Computed values

HfSiO4 in I41/amd, Si on Hf's site next to a vacancy of O, charge -1, spin 1/2, about C1 symmetry, nucleus: O with 1 Si at 1.61 Å and 1 Hf at 2.16 Å, 2.38 Å from the atom with the most spin by HSE06 -> principal component of A(¹⁷O) with the smallest absolute value -81.9 MHz, principal component of A(¹⁷O) with the second-largest magnitude -82.1 MHz, ¹⁷O HFC principal value Aii (greatest in magnitude) -107 MHz, core-polarization contribution to the ¹⁷O isotropic hyperfine coupling constant 5.33 MHz
SiH3SiH2SiH2 adsorbed on Si-terminated PtSi(011) (axes b < a < c) precovered with 4.4 PF3 per nm², 1.58 nm² cell by rev-vdW-DF2 (remark: an adsorbed state may be short-lived; the layer has a lower arrangement that the search missed; the search may have missed a lower arrangement of the layer) -> shortest bond from adsorbate Si to surface Si 2.38 angstrom, longest silicon-hydrogen bond length in the adsorbate 1.51 angstrom, r_max(Si–Si), adsorbate-internal bonds 2.36 angstrom
zinc-blende CdTe in F-43m, Pb on Cd's site, net spin 0 μB at charge +2 and 1 μB at charge +1 by HISS (remark: such barriers missed their lab check, and real ones can be far lower) -> electron capture barrier from Marcus theory (initial charge state +2) 1.42 eV, ΔEb for hole capture, q = +1 (classical, from potential energy curves along the configuration coordinate) 0.01 eV, hole capture barrier from Marcus theory (initial charge state +1) 0.01 eV
α-cristobalite SiO2(101) with 4.9 single silanols per nm², surface O atom (bonded to H and Si, and to Fe of the adsorbate; level with the adsorbate-free surface's top heavy atom) beside the adsorbed product of the step O-Fe(C5H5)* + HCOOH → O-Fe(O2CH)* + CpH (earlier: FeCp2 binds at O-H and loses Cp as CpH), coverage 0.61 per nm² by r2SCAN ΔSCF on r2SCAN+rVV10 geometries (remark: its lab check passed, but had no case like this; the product may have lower forms; less sure, as electrons probably drifted into a level that the hole pulls down) -> O 1s binding energy (referenced to the vacuum level of the adsorbate-free surface, calibrated to one measured line) 539.52 eV, O 1s chemical shift referenced to the substrate's own O 1s line 1.55 eV, O 1s final-state shift vs. the substrate line 0.24 eV
Ni on Si's site near the interface of pseudomorphic Si0.75Ge0.25 on Si(001), 2.1 Å into the Si0.75Ge0.25 from interface 1, at a site bonded to 4 Si, Fermi level at the VBM of Si0.75Ge0.25, against fcc Ni and Si by HISS (remark: one site in one model; a hybrid's energy for a metal is a doubtful reference; not checked against measurements) -> formation energy, charge state +1 2.47 eV, formation energy, charge state 0 2.32 eV, formation energy, charge state -1 2.81 eV, formation energy, charge state -2 3.70 eV
α-gallium mononitride, tantalum at an interstitial site, total magnetic moment 0 μB for q = +5 and 1 μB for q = +4 by r²SCAN (remark: the same atoms are lower as another defect; an unsure charge correction; such energies were too low in their lab check) -> vertical luminescence energy for conduction-band electron capture, initial defect charge +5 1.45 eV, vertical absorption energy for exciting a valence band electron to the defect at charge +5 0.91 eV
monoclinic zirconium(IV) oxide, titanium on the zirconium site neighboring fluorine on the oxygen site, charge +1, on the O site with 3 Zr at 2.05 to 2.16 Å, atom: Ti with 6 O at 1.88 to 2.29 Å and 1 F at 2.14 Å, part of the defect by PBEsol ΔSCF on r2SCAN geometries (remark: such values missed their lab check, which had only other elements) -> ΔEB(Ti 2p) relative to Ti_Zr (q = 0) 0.33 eV
H elimination step Mo(N(CH3)2)4(ad) → Mo(CH3NCH2)(N(CH3)2)3(ad) + H(ad) on Zn-modified Mo(110) (14.3 Zn adatoms/nm²), supercell area of 1.75 nm² by RPBE//rev-vdW-DF2 (remark: the barrier may be too high, as the path starts above the reactants' lowest state; it binds differently on the clean surface) -> transition-state energy relative to that on the clean surface, both referenced to the gas phase 3.33 eV
elementary step SiCl4* → SiCl3* + Cl* on the F-precovered (10.1 per nm²) Si-terminated RhSi(011) surface of MnP type, axes b < a < c, supercell area of 1.58 nm² by rev-vdW-DF2 (remark: the layer has a lower arrangement that the search missed; the saddle has no imaginary mode on a rigid slab; the surface itself rearranges; counts from the reactant's rearranged layer; the top may be too high, as its layer is in a higher form than the reactant's; may include a further rebuilding of the surface; the saddle is mainly another motion than the bond's breaking) -> breaking Si-Cl bond distance at the TS 3.14 angstrom, net QTAIM charge on the adsorbate in the transition state -0.18 e, ZPE correction to Ea,fwd -0.02 eV
gaseous Mg(OMe)2, name: dimethoxomagnesium by G0W0@ωB97X-D3(BJ)//ωB97X-D3(BJ) -> IE of occupied level 1, numbered from the top with degenerate levels merged 10.0 eV
HfZrO4 in Pc, Pt on Hf's site, polar orthorhombic phase, Hf and Zr in alternate (001) planes, charge +1, spin 1/2, about C1 symmetry, nucleus: Pt with 6 O at 1.92 to 2.06 Å, part of the defect, 1.92 Å from the atom with the most spin by DD-PBE0 on HSE06 geometries (remark: transition-metal guests' couplings missed their lab check; much of the isotropic part may be the PAW potential's error; the orbital term is left out, and may be large) -> ¹⁹⁵Pt isotropic hyperfine constant -535 MHz
clean copper (100) surface, ordered monolayer of the sulfonic acid C10H5F17O3S (R-SO3H → RSO3* + ½ H2, R = 1H,1H,2H,2H-perfluorodecyl), coverage 3.16 molecules nm⁻², 1 per surface cell by optB88-vdW on rev-vdW-DF2 geometries (remark: this kind of calculation missed its lab check; such changes were mostly too negative; noisy by about 0.05 eV) -> Φ_coated − Φ_uncoated -0.06 eV
cubic Pt (platinum) in Fm-3m, cubic, Pt-site Ag impurity at the edge dislocation (b = 1/2⟨110⟩), Burgers vector b = 1/2⟨110⟩, ξ = ⟨112⟩, glide on (111), linear defect density of 1 per 9.6 Å by r2SCAN on PBEsol geometries (remark: this method missed its lab check in other metals) -> binding energy to the dislocation (positive = attractive) 0.28 eV
bare Ir(111) surface, surface Ir atom (bonded to 9 Ir, and to W of the adsorbate; level with the adsorbate-free surface's top heavy atom) beside intact adsorbed WOCl4, areal coverage of 0.98 per square nanometer by PBEsol ΔSCF on r2SCAN+rVV10 geometries (remark: its lab check passed, but had no case like this; partly dissociated, with a bond stretched by over 18%; at best metastable, as a reacted form is lower) -> BE(Ir 4f7/2) relative to the Fermi edge with single-line experimental calibration 60.54 eV, Ir 4f7/2 chemical shift referenced to the substrate's own Ir 4f7/2 line -0.27 eV
silicon (111) surface, initially bare with a (2×2) adatom and rest-atom structure, with 5.2 × 10¹⁴ F atoms/cm² adsorbed, 1.53 nm² supercell by rev-vdW-DF2//r2SCAN+rVV10 (remark: a rebuilt layer, which a real surface needn't reach; r2SCAN+rVV10 missed its lab check on level shifts) -> vacuum level shift relative to the unmodified surface, referenced to the electrostatic potential deep in the slab 0.87 eV
wurtzite aluminium nitride, hafnium on the aluminum site neighboring boron on the aluminum site, charge -1, C1 symmetry, atom: the defect's B, with 3 N, 1 Al and 1 Hf as neighbours by r²SCAN (remark: the ground state's spin is unsure) -> Einstein frequency along the stiffest axis (all other atoms fixed) 711 cm^-1, single-atom vibrational frequency along the axis of intermediate stiffness with all other atoms frozen 583 cm^-1, ν̃_E (softest axis, all other atoms fixed) 558 cm^-1
gaseous GeHI3, name: triiodogermane by G0W0@ωB97X-D3(BJ)//ωB97X-D3(BJ) -> IE of occupied level 1, numbered from the top with degenerate levels merged 9.7 eV, IE of occupied level 2, numbered from the top with degenerate levels merged 9.9 eV, IE of occupied level 3, numbered from the top with degenerate levels merged 10.2 eV, IE of occupied level 4, numbered from the top with degenerate levels merged 10.4 eV, IE of occupied level 5, numbered from the top with degenerate levels merged 12.2 eV, IE of occupied level 6, numbered from the top with degenerate levels merged 13.2 eV
cubic IrAl in Pm-3m, cubic, Br_i migration, p(Br2) = 1 bar, dilute-solution approximation, compound formation neglected by r2SCAN+rVV10 + harmonic transition-state theory on rescaled r2SCAN geometries and vibrations (remark: not checked against measurements; the real crystal is probably full of vacancies, unlike this ideal one; the small cell strains the interstitial, raising its energy; the small cell strains the saddle, raising its energy) -> log₁₀[Φ/(atoms m⁻¹ s⁻¹)] at 100 °C -146.3, log₁₀[Φ/(atoms m⁻¹ s⁻¹)] at 400 °C -73.4, log₁₀[Φ/(atoms m⁻¹ s⁻¹)] at 800 °C -39.5
SiCl4* → SiCl3* + Cl* step on Ni-terminated δ-Ni2Si(100), indexed with b < a < c, at an Si precoverage of 15.3 nm⁻², supercell area of 1.05 nm² by RPBE//rev-vdW-DF2 -> reverse activation barrier from the separately adsorbed products 1.44 eV, Ea,app (from the gas-phase reactant) 1.18 eV
BCl3 adsorbed on amorphous Si3N4 with 4.3 F and 4.3 NH per nm², coverage 0.86 per nm², intact by r2SCAN+rVV10 (remark: one small patch, and a learned potential made the glass; the surface is metastable, as it has a lower form) -> shortest bond from adsorbate B to surface N 1.58 angstrom, shortest hydrogen bond donated by surface N-H groups, H···Cl distance 2.44 angstrom, largest B-Cl bond length change, adsorbed minus free molecule 0.125 angstrom
SiH2Cl2* dissociation to SiHCl2* and H* on the Ni/Si-terminated NiSi(111) surface at a preadsorbed CO coverage of 8.6 nm⁻², supercell area of 1.16 nm² by rev-vdW-DF2 (remark: this method missed its lab check on clean surfaces' barriers; the surface itself rearranges; the barrier may be too high, as the path starts above the reactants' lowest state) -> reaction barrier measured from the adsorbed reactant 1.40 eV
orthorhombic IrSi (iridium monosilicide) in Pnma, orthorhombic, bound Ar–vacancy pair, with the vacancy on the Ir site, by r2SCAN+rVV10 on rescaled r2SCAN geometries (remark: not checked against measurements; the small cell strains the interstitial, raising its energy) -> base-10 logarithm of the number of vacancies per host atom needed to bind half of the argon atoms at 100 °C -31.6, base-10 logarithm of the number of vacancies per host atom needed to bind half of the argon atoms at 400 °C -17.6, base-10 logarithm of the number of vacancies per host atom needed to bind half of the argon atoms at 800 °C -11.1
the gas-phase protolysis Rh(CH2CHCH2)(CO)2 + CH3SH → Rh(CH3S)(CO)2 + CH3CHCH2 by CCSD(T)//ωB97X-D3(BJ) (remark: the same calculation in ωB97M-V missed its lab check on transition metals' reaction enthalpies) -> 298 K reaction enthalpy 33.3 kJ mol⁻¹
amorphous oxide of In and Zn in the atomic ratio 2:1, O atom (bonded to 2 In and 1 Zn; 2.59 Å from the defect) at interstitial H (charge +1; as a hydroxyl; nearest metals Zn at 2.4 Å, In at 2.8 Å, In at 2.8 Å, In at 2.9 Å and In at 3.2 Å) by r²SCAN (remark: not checked against measurements; a learned potential made the glass; without the cell's charged background, about 0.2 eV higher per unit of positive charge; with the core hole its sign may differ) -> O 1s binding energy shift without final-state effects, relative to the O average in the defect-free film -0.12 eV, ΔEB(O 1s, initial state) with respect to the same site in the defect-free cell -0.03 eV